DFT results

tetragonal CsInAs [P4/nmm, no. 129] by r2SCAN+rVV10 → magnetic moment 0.0 μB per atom
CsBeNbO4 [F-43m] by r2SCAN+rVV10 → calculated band gap 4.8 eV
monoclinic K2CdSnS4 [C2, no. 5] by GGA-PBEsol → calculated band gap 1.9 eV; vs experiment: K2CdSnS4 (monoclinic): band gap 2.2 eV
Zr7TiO16 [P1] by HSE → calculated band gap 4.8 eV
α-CdSO4 [Pmn21, no. 31] by r2SCAN+rVV10 → formation energy -1.6 eV per atom; vs experiment: formation enthalpy -933.4 kJ/mol (single crystal, 298 K)
CsH2PO4 [Fdd2] by DD-r2SCANH with spin-orbit coupling → excess of the least direct gap over the band gap by DD-r2SCANH 0.00 eV
monoclinic KBiP2S6 [P21, no. 4] by r2SCAN+rVV10 → formation energy -0.6 eV per atom
orthorhombic BaIrB [Cmce, no. 64] by r²SCAN → spin polarisation of the current, negative for the minority spin 0.0 %, lowest plasma frequency of any direction 0.86 eV, highest plasma frequency of any direction 2.30 eV, resistivity times mean free path 50.3 10⁻¹⁶ Ω m², resistivity times mean free path, along the best axis 31.6 10⁻¹⁶ Ω m², resistivity times mean free path, along the worst axis 164.0 10⁻¹⁶ Ω m²
B2O3 [P3121] by r²SCAN → formation energy -2.5 eV per atom; vs experiment: B2O3 (α (hexagonal), P3121): formation enthalpy -1272.8 kJ/mol (single crystal)
ThMo2Si2C [P4/mmm] by r2SCAN, for the best-conducting or the mean polarisation → energy of the lowest plasmon for the best-conducting or the mean polarisation 17.55 eV
orthorhombic As2SO6 [P21212, no. 18] by the Bethe-Salpeter equation (on r2SCAN's bands) → total oscillator strength of the first bright exciton 3.94 per nm³, height of the lowest singlet exciton above the lowest triplet 770.6 meV, best-polarised oscillator strength of the first bright exciton 11.8 per nm³, binding energy of the lowest singlet exciton by the Bethe-Salpeter equation 1.159 eV, height of the first bright exciton above the lowest singlet 17 meV, separation of the lowest singlet from the first that isn't dark 17 meV
orthorhombic Y3Th2CoC2 [Pmmm, no. 47] by PBEsol, fully quasi-harmonic → mean linear thermal expansion at 300 K in the full quasi-harmonic approximation by PBEsol 7.5 10⁻⁶/K